First-principles data

Sr₄Al₂InPbBi₈ (Pmm2, no. 25) was studied in MACE-MPA-0 (machine-learned potential) (remark: doubtful: the cell and its end members may not have kept one structure), where its energy of mixing from Sr2AlInBi4 and Sr2AlPbBi4 in the Pmma structure equals -0.401 meV/atom.